DFT results

LAK on r²SCAN geometries gives a Zn atom (bonded to 4 O; 3.15 Å from the defect) at interstitial H (charge +1; as a hydroxyl; nearest metals Ga at 2.3 Å, Zn at 2.6 Å, In at 2.6 Å, Zn at 3.1 Å and Zn at 3.4 Å) in amorphous InGaZnO4 of low density (5.24 g/cm³) (remark: such values missed their lab check; a learned potential made the glass) a ⁶⁷Zn NMR quadrupolar coupling parameter C_Q of -20.5 MHz.